According to r2SCAN with a full core hole, an O atom (neighbours In at 2.10 Å (which has 6 O), In at 2.15 Å (5 O), In at 2.29 Å (5 O), In at 2.42 Å (6 O)) in a-InZnO (In:Zn = 5:1) (pristine, quenched model 5, 1 eV broadening, energies calibrated against the measured ZnO peak) (remark: such values missed their lab check; a learned potential made the glass) has an onset of the O K-edge absorption (where the cross-section reaches 0.25 Mb) of 531.36 eV, a centroid of the O K-edge absorption (over 528 to 548 eV) of 538.10 eV, a peak energy of the O K-edge absorption (1st of 3 peaks) of 533.2 eV, a peak energy of the O K-edge absorption (2nd of 3 peaks) of 539.6 eV and a peak energy of the O K-edge absorption (3rd of 3 peaks) of 546.5 eV. According to r2SCAN with a full core hole, an O atom (neighbours Ga at 1.84 Å (which has 4 O), Ga at 1.89 Å (4 O), Zn at 1.96 Å (4 O)) in In-Ga-Zn oxide (amorphous, 1:4:1 metal atomic ratio) (pristine, quenched model 7, 1 eV broadening, energies calibrated against the measured ZnO peak) (remark: such values missed their lab check; a learned potential made the glass) has an onset of the O K-edge absorption (where the cross-section reaches 0.25 Mb) of 532.45 eV, a centroid of the O K-edge absorption (over 528 to 548 eV) of 538.60 eV, a peak energy of the O K-edge absorption (1st of 3 peaks) of 536.2 eV, a peak energy of the O K-edge absorption (2nd of 3 peaks) of 537.9 eV and a peak energy of the O K-edge absorption (3rd of 3 peaks) of 542.9 eV.